Simulation summary

Within r²SCAN+rVV10, Y2Ni2S5 (space group Immm, #71) is found to have a net moment of 0.0 μB per atom.
Within r²SCAN+U, Cu4SiO6 (space group C222) is found to have a net moment of 0.0 μB per atom.
Within r2SCAN, Ti3Sn (space group Pm-3n, #223) is found to have a net moment of 0.9 μB per atom.
Within r²SCAN+rVV10, LiOH·H2O (space group C2/m, #12) is found to have a net moment of 0.0 μB per atom.
MgAl2O4 (space group C2221, #20) was studied in r2SCAN, where its net moment equals 0.0 μB per atom.
Within r2SCAN, HfNbFe4Sn2 (space group P4/mmm, #123) is found to have a net moment of 0.0 μB per atom.
Co9Pd (space group Amm2, #38) was studied in r2SCAN, where its net moment equals 1.7 μB per atom.
Within r²SCAN+U, Cu3OsO6 (space group Ia-3, #206) is found to have a net moment of 0.1 μB per atom.
Within r2SCAN, DyMn3Si (space group P4/nmm) (remark: 4f moments left out; the magnetic order is undecided) is found to have a net moment of 0.7 μB per atom.
Within r²SCAN+rVV10, ScAsTe (space group Pnma, #62) is found to have a net moment of 0.0 μB per atom.
Within r²SCAN+U, CuAuCrO5 (space group Pna21) (remark: the magnetic order is undecided) is found to have a net moment of 0.1 μB per atom.
La2Sc3Ni5 (space group Pmmn, #59) was studied in r2SCAN, where its net moment equals 0.0 μB per atom.
Within r2SCAN, La3Y2Si5 (space group Pnma, #62) (remark: the magnetic order is undecided) is found to have a net moment of 0.1 μB per atom.
Bi2Fe2O5 (space group P-3, #147) was studied in r²SCAN+U+rVV10, where its net moment equals 0.0 μB per atom.
PtGeO3 (space group Pnma) was studied in r2SCAN, where its net moment equals 0.0 μB per atom.
Within r²SCAN+rVV10, AgInZrTe4 (space group Pnma, #62) is found to have a net moment of 0.0 μB per atom.